formula	space group	case	functional	remark	result
a-InGaZnO4	-	Ga atom (bonded to 4 O; 2.99 Å from the defect) at an O vacancy holding two H (charge +2; as one H on metal and a hydroxyl; the missing O was bonded to 2 In, 1 Ga and 1 Zn; nearest metals In at 2.0 Å, Zn at 2.1 Å, Ga at 2.3 Å, In at 2.8 Å and Zn at 3.2 Å)	HSE06 on r2SCAN geometries	such values missed their lab check; a learned potential made the glass	⁷¹Ga NMR quadrupolar coupling parameter C_Q 21.2 MHz
SiCl(CH3)3* on Mo(110)	-	-	rev-vdW-DF2	-	minimum adsorbate–surface Cl–Mo distance 2.64 Å; maximum C-Si bond length within the adsorbate 1.87 Å; Si–Cl bond distance in the adsorbate 2.16 Å
4H-SiC	P63mc	interstitial Pd, in the growth that favours it most, with chemical potentials relative to the elements of -0.73 eV for Pd	r2SCAN with HSE06 band edges	a lower state may be missing; not checked against measurements	defect formation energy at the valence band maximum (q = +2) 7.03 eV; defect formation energy at the valence band maximum (q = +1) 7.37 eV; defect formation energy at the valence band maximum (q = 0) 8.48 eV; E_form (EF at midgap) 8.48 eV
Cl substituting for Ti at the coincidence interface of C54 TiSi2(001) with bcc Ta(110)	-	substituting on the most open Ti site, one solute atom per 1.18 nm², matched at 6:15 surface cells, rotated by 10.7°, Ta strained by 1.6% and 0.2%, with a the shortest axis and c the longest	r²SCAN	not checked against measurements; an idealized interface, with no sites tried inside the Ta	segregation energy from substitutional solution in the TiSi2 bulk (negative when the solute is bound) -3.75 eV
interstitial O2 in a-In2O3	-	at a site beside a void where it rests at charge 0 as a triplet O2 molecule, with O bonded to no metal, and O bonded to no metal	HSE06 (relaxed in HSE06)	a learned potential made the glass; not checked against measurements, and a related check on crystals missed; one site in one model; includes a lasting rearrangement of the glass	(0/-2) transition level below the conduction band -0.15 eV; (-1/-2) double acceptor level below the conduction band 0.10 eV
amorphous mixed oxide of indium, gallium and zinc in the atomic proportions 5:1:6	-	O atom (neighbours In at 2.09 Å (which has 4 O), In at 2.15 Å (5 O), In at 2.21 Å (5 O), In at 2.44 Å (6 O); 1.77 Å from the defect) at an O vacancy (charge +2; the missing O was bonded to 4 In; nearest metals In at 1.7 Å, In at 2.1 Å, In at 2.3 Å, In at 2.5 Å and Zn at 3.2 Å)	r2SCAN with a full core hole	such values missed their lab check; a learned potential made the glass; includes a lasting rearrangement of the glass	defect-induced shift of the same atom's O K-edge onset -0.10 eV; centre-of-gravity shift of the O K-edge absorption spectrum with respect to the same atom in the defect-free cell -0.13 eV
AlN	-	potassium dopant on an aluminum site, in its lowest form at each charge	DD-r2SCAN	not checked against measurements	(-1/-2) double acceptor level above the valence band 2.79 eV; pressure coefficient of the (-1/-2) transition level relative to the valence band maximum 8 meV/GPa; pressure coefficient of the (-1/-2) transition level relative to the conduction band, as depth below the CBM 36 meV/GPa
cleavage of the Zr–O bond by HF in water for the ZrF3-OZr(OH)3 cluster model of ZrO2	-	3 further explicit waters, etchant at 1 mol/L, a path on which the metal first binds the new group	r2SCAN-D4/SMD//B3LYP-D4	this method missed its lab check; includes the metal's uptake of water; the metal may hold too few waters; forms with a further bridge, which can be much lower, were left out	Gibbs free energy of association of the separated reactants into the reactant complex at 25 °C -89.1 kJ/mol; activation free energy ΔG‡ from the isolated reactants to TS1 at 25 °C (H transfer with formation of the Zr-F bond) -56.6 kJ/mol; G(intermediate) − G(separated reactants) at 25 °C (bond intact, new non-aqua ligand on the metal) -138.0 kJ/mol; ΔG‡(TS2) with respect to the separated reactants for Zr–O bond scission at 25 °C -86.6 kJ/mol; relative Gibbs energy of the post-reaction complex (25 °C, separated reactants as zero) -95.6 kJ/mol
the aqueous reaction H2O2 + Zn(OH)(OIn(OH)2(H2O))(H2O)2 → In(OH)2(OOH)(H2O) + Zn(OH)2(H2O)2	-	undissociated molecules at 1 mol/L in pure water, no explicit solvent	ωB97M-V/C-PCM//B3LYP-D4	checked against only a few measurements	Gibbs free energy change for the reaction at 25 °C 92.7 kJ/mol
gas-phase dissociative electron attachment e⁻ + SiH2(NCMe) → SiH(NCMe)⁻ + H	-	NCMe: acetonitrile	CCSD(T)//ωB97X-D3(BJ)	not checked against measurements	thermochemical threshold Eth(0 K) 1.92 eV
low quartz (O2Si)	-	tin dopant on a silicon site adjacent to an oxygen monovacancy, charge 0, atom: Si with 3 O at 1.60 to 1.61 Å and 1 Sn at 2.59 Å, 1.6 Å from the defect	r²SCAN	-	ground-state Bader charge of Si 2.69 e; Bader charge difference Δq of Si (defective minus pristine crystal) -0.54 e
(0001)-oriented β-Si3N4 with 6.0 NH2 and 6.0 NH surface species per nm²	-	band of the scissor of NH2 bonded to Si (2 modes per cell) at the reacting site before the step N-H* + SiMe2(NMe2)2 → N-SiMe(NMe2)2* + CH4, 1.5 nm² cell	r2SCAN+rVV10	such values missed their lab check in r2SCAN+rVV10	harmonic wavenumber of the lowest mode in the band 1525 cm⁻¹; harmonic vibrational frequency of the band's highest mode 1530 cm⁻¹
anatase O2Ti	-	titanium monovacancy, charge -3, spin 1/2, about C2v symmetry	HSE06	this charge is never the stable one	summed spin population Σρ(O) 1.06 electrons; summed spin population Σρ(Ti) -0.06 electrons
H-covered (000-1) surface of GaN	-	reaction Al(CH3)3(g) + H* → Al(CH3)2* + CH4(g) (exchange with a surface group; the molecule's C atom bonds to the surface group's H atom, and the rest of the molecule stays on the surface) at a surface N atom, H on three top atoms in four, 1.05 nm² cell	transition-state theory on rev-vdW-DF2//r2SCAN+rVV10	not checked against measurements	decadic logarithm of the rate per available site in 1/s, from the gas phase over the barrier, at 1 Torr and 700 °C 3.1; decadic logarithm of the rate per available site in 1/s, from the gas phase over the barrier, at 1 Torr and 900 °C 2.5; decadic logarithm of the rate per available site in 1/s, from the gas phase over the barrier, at 1 Torr and 1100 °C 2.1; log10 k (s⁻¹) for barrier crossing from the adsorbed state, 700 °C 7.1; log10 k (s⁻¹) for barrier crossing from the adsorbed state, 900 °C 8.2; log10 k (s⁻¹) for barrier crossing from the adsorbed state, 1100 °C 9.0
Si(100)-(2×1) with one Cl on each dimer atom and adsorbed TiBr4	-	coverage 0.85 per nm², intact	r2SCAN+rVV10	not checked against measurements	adsorption energy E_ads (negative = exothermic) -0.35 eV
hydroxylated (0001) face of hexagonal-phase La2O3 in a rearranged configuration with OH, after adsorbing 6.7 molecules of HCl per square nanometer	-	1.20 nm² cell	RPBE//r2SCAN+rVV10	a rebuilt layer, which a real surface needn't reach	modification-induced vacuum level shift, measured against the potential deep inside the slab 1.65 eV
gaseous Si(O)Me2	-	name: dimethyloxosilicon	PBE0-D3(BJ)//ωB97X-D3(BJ)	not checked against measurements	IP_vert 9.64 eV; adiabatic ionization energy (AIE) 9.26 eV; adiabatic electron affinity (EA_a) 0.41 eV; vertical photodetachment energy of the anion 1.32 eV
TiRuSi	Pnma	r2SCAN structure, axes b < a < c	r²SCAN	-	ballistic conductance per unit area across the (111) plane 0.127 ×10¹⁵ S/m²
the gas-phase ion-pair formation e⁻ + IrCp(PH3) → Ir(PH3)⁺ + Cp⁻ + e⁻	-	-	B2GP-PLYP-D3(BJ)//ωB97X-D3(BJ)	not checked against measurements	thermochemical threshold Eth(0 K) 8.95 eV
single Fe adatom on suspended graphene containing a triple vacancy	-	where it lands, in a periodic sheet of 69 atoms	r2SCAN+rVV10	-	electron work function at the surface on the atom's side 4.47 eV
planar-constrained hexagonal h-Al0.67Sc0.33N doped with Hf on 6.25% of cation sites and charge-balanced by 2.08% cation vacancies	-	stress-free, one quasi-random Al28Sc16Hf3N48 cell	r2SCAN+rVV10	not checked against measurements	total energy relative to the wurtzite structure 48.8 meV per formula unit
GeH2Br⁻ formation by gas-phase elimination of atomic H from GeH3Br⁻	-	-	ωB97M-V//ωB97X-D3(BJ)	not checked against measurements	0 K dissociation energy 1.43 eV
a-GaZnO (Ga:Zn = 5:1)	-	Zn atom (bonded to 4 O; 2.46 Å from the defect) at an O vacancy (charge 0; the missing O was bonded to 2 Ga and 1 Zn; nearest metals Ga at 1.6 Å, Ga at 1.8 Å, Zn at 2.5 Å, Ga at 3.0 Å and Ga at 3.3 Å)	HSE06 on r2SCAN geometries	such values missed their lab check; a learned potential made the glass	⁶⁷Zn quadrupole coupling constant (C_Q) 25.9 MHz
Nb	Im-3m	P substituting for Nb at the (112) coherent twin boundary, after sliding sideways from the ideal structure	RPBE on r2SCAN geometries	not checked against measurements; the reference site may not be converged	ΔE_seg (site adjacent to the fault plane, nearest position, negative = segregation favored) -0.215 eV; minimum segregation energy among sites near the fault, negative if attractive -0.270 eV